DFT results

A Co_Li center in LiNbO3-type LiTaO3 (chemical potentials referenced to the elemental phases) was studied in r2SCAN with HSE06 band edges (remark: not checked against measurements), where its formation energy with the Fermi level at midgap equals 2.04 eV and its equilibrium charge state for a mid-gap Fermi level equals 1 e.
rutile GeO2 (P42/mnm) with Mo on 6.25% of the Ge sites (2.2×10²¹ cm⁻³) (periodic array of neutral dopants, at the undoped r2SCAN lattice, no spin-orbit coupling) was studied in TASK on r2SCAN geometries (remark: not checked against measurements), where its theoretical Eg (undoped host) equals 3.378 eV.
The reaction N-H* + SiCl4 → N-SiCl3* + HCl (first ligand exchange) on AlN(10-10), with one NH2 on each top Al and one H on each top N (0.93 nm² cell) was studied in transition-state theory on rev-vdW-DF2//r2SCAN+rVV10 (remark: r2SCAN+rVV10 missed its lab check on barriers; the products lie above the transition state; the saddle may be that of another motion), where its log10(rate/s⁻¹) per free site from the gas at 1 Torr, 100 °C equals 3.5, its log10(rate/s⁻¹) per free site from the gas at 1 Torr, 200 °C equals 2.7, its log10(rate/s⁻¹) per free site from the gas at 1 Torr, 300 °C equals 2.1, its log10(rate/s⁻¹) per free site from the gas at 1 Torr, 400 °C equals 1.8, its log10(k/s⁻¹) from the adsorbed state at 100 °C equals 6.5 and its log10(k/s⁻¹) from the adsorbed state at 200 °C equals 7.8.
An ordered monolayer of the alcohol C12H26O (R-OH → RO* + ½ H2, R = dodecyl) on clean Co(0001) (Γ = 5.44 molecules nm⁻², 2/cell) was studied in rev-vdW-DF2 (remark: not checked against measurements), where its reaction energy per molecule relative to the uncoated surface and gas-phase molecules (negative = favorable) equals -1.59 eV, its reaction energy per unit area relative to the uncoated surface and gas-phase molecules (negative = favorable) equals -8.7 eV/nm² and its work function Φ of the uncoated substrate equals 5.23 eV.
Within TASK, V_Ga close to the interface of amorphous SiO2 deposited on amorphous InGaZnO4 (in the amorphous InGaZnO4, 2.6 Å away from interface 1) (remark: one site in one model; one charge is only metastable; the glass itself may hold the carrier; includes a wider rearrangement of the stack; the same calculation in HSE06 missed its lab check) is found to have a (+1/0) charge transition level above the VBM of amorphous InGaZnO4 of -0.05 eV.
an interstitial H atom near the interface of a SiO2 layer on Ge(001) (depth of 1.0 Å in amorphous SiO2 from interface 2, 1 O neighbor(s) in charge state +1, 1 O neighbor(s) in charge state -1) was studied in r²SCAN (remark: one site in one model; the H stays a proton, with its electrons on the stack's own atoms; the same calculation in HSE06 missed its lab check), where its +1/0 trap level above the germanium valence band edge equals 0.19 eV.
The N_i–V_Al complex in orthorhombic ZrAl (Cmcm, No. 63) (in a hole beside the vacant site) was studied in r²SCAN (remark: not checked against measurements), where its formation energy relative to that of off-center N on Al's site equals -0.13 eV, its relative formation energy of N (most stable site = 0) under extreme Zr-rich conditions, at which a native defect forms at no energy cost equals 0.93 eV, its relative formation energy of N (most stable site = 0) under extreme Al-rich conditions, at which a native defect forms at no energy cost equals 2.26 eV and its defect formation energy relative to the lowest-energy N site, with chemical potentials halfway between their extremes equals 1.59 eV.
the product complex of the gas-phase protolysis PtF6 + CH3CH(CH3)OH → Pt(CH3CH(CH3)O)F5 + HF (triplet electronic state) was studied in ωB97M-V//ωB97X-D3(BJ) (remark: not checked against measurements; strong spin-orbit coupling is left out), where its H − H(separated reactants) at 298 K equals -201.3 kJ mol⁻¹.